Ca₂La₄Ni₃N₆ (I4mm, tetragonal) by DFT-r2SCAN → bulk modulus B 112 GPa
beta-magnesium molybdate by DFT-r2SCAN → ρ 3.81 g/cm^3, E_hull (compound itself excluded from the hull) -46 meV atom⁻¹, E_coh 5.61 eV atom⁻¹
NaCu₂F₆ (C2/m, monoclinic) by DFT-HSE06 → theoretical direct band gap 1.01 eV
(101̄2) YCoSi surface (P6₃/mmc, hexagonal) by DFT-r2SCAN → work function 3.92 eV